First-principles data

Pd6Ag7Hg intermetallic in No. 5 by WC (remark: doubtful: it includes the strain energy of another functional's geometry) → ΔE_mix vs. Immm Pd3Ag4 and Immm Pd3Hg4 -16.00 meV/atom